DFT results

Al4Ga3In3P6Sb4 in Cm; r²SCAN; formation energy referenced to the R3m phases of In3Al2P3Sb2 and Ga3Al2P3Sb2 4.147 meV/atom